Calculated properties

LAK on r²SCAN geometries predicts that an O atom (bonded to 1 In and 2 Zn; 3.51 Å from the defect) at an O vacancy (charge +2; the missing O was bonded to 2 In and 1 Zn; nearest metals Zn at 2.4 Å, Zn at 2.8 Å, In at 2.9 Å, Ga at 3.9 Å and Zn at 4.0 Å) in amorphous InGaZnO4 of low density (4.75 g/cm³) (remark: such values missed their lab check; a learned potential made the glass; includes a lasting rearrangement of the glass) has an electric quadrupole coupling constant C_Q of the O-17 nucleus of 4.31 MHz.